Calculations on the etch step (*O)3Si(CH3) + O(g) → (*O)3Si(CH2•) + OH(g) (O• taking H) on hydroxylated α-cristobalite SiO₂(101) surface with a single-silanol density of 4.9 OH/nm² (lateral cell area of 1.63 nm²) with transition-state theory on RPBE//r²SCAN+rVV10 (remark: r2SCAN+rVV10 missed its lab check on barriers; semilocal DFT tends to lower or remove radicals' barriers) yield a log10 of the pseudo-first-order rate constant in s⁻¹ per free site, from the gas at 1 Torr and 250 °C of 5.0 and a log10 of the pseudo-first-order rate constant in s⁻¹ per free site, from the gas at 1 Torr and 600 °C of 4.7. With transition-state theory on r²SCAN+rVV10, we obtain for the reaction PH3(g) + H* → PH2* + H2(g) (exchange with a surface group; the two bonds swap partners) at a surface Si atom on strained Si(001)-2x1:H (+1.5% in-plane, negative for compression) (2.44 nm² slab cell) (remark: not checked against measurements) a lg(r/s⁻¹) per free surface site, gas → TS, 1 Torr, 400 °C of -11.4, a lg(r/s⁻¹) per free surface site, gas → TS, 1 Torr, 600 °C of -8.0, a lg(r/s⁻¹) per free surface site, gas → TS, 1 Torr, 800 °C of -5.9, a lg(r/s⁻¹) per free surface site, gas → TS, 1 Torr, 1000 °C of -4.4 and a log₁₀ of the first-order rate constant for reaction from the adsorbed state, in s⁻¹, at 400 °C of -3.3.